Calculated properties

| Formula | Symmetry | Case | Method | Remark | Result |
|---|---|---|---|---|---|
| the gas-phase ion-pair formation e⁻ + SrCl → Sr⁺ + Cl⁻ + e⁻ | - | - | ωB97M-V//ωB97X-D3(BJ) | not checked against measurements | thermodynamic threshold energy at 0 K 6.33 eV |
| InF3(01-12) | - | reaction In* + 3 F* + 2 Ga(NMe2)3(g) → In vacancy + InF(NMe2)2(g) + 2 GaF(NMe2)2(g) at a top In atom (originally bonded to 6 F), 1.17 nm² cell | ωB97M-V//r2SCAN+rVV10 | r2SCAN+rVV10 missed its lab check on which materials etch | net reaction energy per atom removed 4.44 eV |
| amorphous SiO2 with 4.1 OH per nm² | - | C atom (in a molecule with no bond to the surface; bonded to H and 2 C) of intact adsorbed hexafluoroacetylacetone (enol), coverage 0.69 per nm² | HSE06 ΔSCF on r2SCAN+rVV10 geometries | not checked against measurements; one small patch, and a learned potential made the glass; the surface is metastable, as it has a lower form | chemical shift ΔE$_b$ of the C 1s binding energy relative to the C site bonded to H and 2 C in gas-phase hfacH -0.69 eV |
| the reaction Ta(N(CH3)2)(NH)* → Ta(N(CH3)2)* + NH* on N-terminated ε-TaN(10-11) | - | - | rev-vdW-DF2 | this method missed its lab check; the saddle has no imaginary mode on a rigid slab | E$_{TS}$ − E$_{IS}$, with the adsorbed reactant as initial state 0.80 eV |
| the gas-phase dissociation SOBr2 → SOBr + Br | - | - | ωB97M-V//ωB97X-D3(BJ) | not checked against measurements | BDE(0 K) 1.51 eV |
| F-terminated Ge(100)-(2×1) (one F per dimer atom) | - | etch step (*Ge)2(*GeF)GeF + HF(g) → (*Ge)(*GeF)GeF2 + *GeH (HF breaking the Ge-Ge back bond), in-plane cell area of 1.28 nm² | HSE06-D3(BJ)//r2SCAN+rVV10 | its k-points omit Γ, so the gap may be too wide | calculated pre-reaction bandgap of the thin slab with surface states 1.74 eV; HOMO level of the slab before the etch step (E$_{vac}$ = 0) -7.60 eV; E$_{LUMO}$ (slab, before reaction, vs. vacuum) -5.86 eV; calculated E$_g$ of the thin slab at the TS, surface states included 1.63 eV; calculated E$_{gap}$ (thin slab, incl. surface states, products adsorbed) 1.75 eV |
| monoclinic ZrO2 | P21/c | Te on O's site, on the O site with 3 Zr neighbours at a mean 2.09 Å, net spin 0 μB at charge +8 and 1 μB at charge +7 | DFT-r2SCAN | it has rearranged away from the named sites; one charge is never the lowest (negative U); an unsure charge correction; one vibration describes it poorly; such values missed their lab check | Huang–Rhys factor for lattice relaxation after the charge-state change +7 → +8, evaluated in charge state +8 54; ħω_eff, charge state q = +8, along the +8/+7 configuration coordinate 31 meV; Huang–Rhys factor for lattice relaxation after the charge-state change +8 → +7, evaluated in charge state +7 70; ħω_eff, charge state q = +7, along the +8/+7 configuration coordinate 27 meV; FWHM at 0 K of the luminescence from electron capture by a centre of charge +8 0.40 eV |
| Al vacancy on the Al/Ni-terminated (211) surface of CsCl-type NiAl | - | ideal truncation of the bulk crystal | RPBE + transition-state theory with r2SCAN vibrations | the same calculation in r2SCAN missed its lab check on pure metals' adatoms; a lower path may exist | log10 of the surface-defect hopping diffusivity in cm²/s at 300 °C, transverse to [01$\bar{1}$] -15.9; common logarithm of the surface mass-transport product δD (cm³/s) across [01$\bar{1}$] in stoichiometric material at 100 °C -39.1; common logarithm of the surface mass-transport product δD (cm³/s) across [01$\bar{1}$] in stoichiometric material at 300 °C -28.6; common logarithm of the surface mass-transport product δD (cm³/s) across [01$\bar{1}$] in stoichiometric material at 400 °C -25.7 |